DFT results

compound & symmetry & functional & density [g/cm³] & energy above competing phases [meV/atom] \\
\hline
LaCoB5O10 & P21/c & r2SCAN+U & 4.29 & -7 \\